DFT results

With DFT-r2SCAN, we obtain for rhombohedral ScNb2MoC3H in R3m, No. 160 a net magnetic moment of 0.00 μB/atom.
Calculations on RaAu2SnS4 in I222 with DFT-r2SCAN yield a net magnetic moment of 0.00 μB/atom.
With DFT (LDA), we obtain for Zr3RuRhPtIn3 in P-6 a net magnetic moment of 0.00 μB/atom.
Calculations on trigonal ZnGa4ON4 in P3m1, No. 156 with DFT-r2SCAN yield a net magnetic moment of 0.00 μB/atom.
With DFT-r2SCAN, we obtain for Li2TiO2 in R3m a net magnetic moment of 0.00 μB/atom.
With r2SCAN+rVV10, we obtain for rhombohedral lithium tantalum selenide (LiTaSe2) in R3m, No. 160 a net magnetic moment of 0.00 μB/atom.
Calculations on tetragonal CaLaMg2Au3Te2 in P4/nmm, No. 129 with DFT-r2SCAN yield a net magnetic moment of 0.00 μB/atom.
Calculations on tetragonal potassium ruthenium oxide (K2RuO2) in I4/mmm, No. 139 with HSE06+D3 yield a net magnetic moment of 0.00 μB/atom.